| formula | space group | theory | remark | formation energy [eV per atom] |
|---|---|---|---|---|
| monoclinic Nb2 Ti5 | C2/c, no. 15 | PBEsol | - | 0.07 |
| tetragonal Cu8 Ga3 In1 Sc2 Ti2 | I4/mmm, no. 139 | PET-OMat-S (machine-learned potential) | - | -0.12 |
| monoclinic Ag4 Cu5 | C2/m, no. 12 | WC | doubtful: it includes the strain energy of another functional's geometry | 0.07 |
| tetragonal Fe3 Mn1 Ni4 | I4/mmm, no. 139 | PBEsol | - | -0.02 |